Compound  System  Method  Remark  Result
a-Si<sub>3</sub>N<sub>4</sub> surface bearing 4.3 NH<sub>2</sub> groups and 4.3 NH groups per nm²  reaction N-H* + Ru(tmm)(CO)3 → N-Ru(CO)3(tmm·H)* (Ru(tmm)(CO)3 = tricarbonyl(trimethylenemethane)ruthenium) at a full inhibitor layer of hexafluoroacetylacetone (enol) (bound by Hhfac + NH2* → C5HO2F6* + NH3; 1.7 per nm²), less one molecule per cell,, in-plane cell area 1.16 nm², pressure of the gas 10 Pa  transition-state theory on rev-vdW-DF2//r2SCAN+rVV10  not checked against measurements; its edge-sharing tetrahedra may be unusually reactive; one patch of a glass that a learned potential made; the product can fall back, so it assumes a further step that takes 1 s; the slab has a lower form; with estimated vibrations  log10 of the net rate per site in s⁻¹, ignoring competing reactions (150 °C) -10.5; log10 of the net rate per site in s⁻¹, ignoring competing reactions (250 °C) -11.1; log10 of the net rate per site in s⁻¹, ignoring competing reactions (350 °C) -11.5
gas-phase bond fission of NH<sub>2</sub>I yielding NH<sub>2</sub> + I  -  PBE0-D3(BJ)//ωB97X-D3(BJ)  not checked against measurements  bond dissociation energy at 0 K 1.80 eV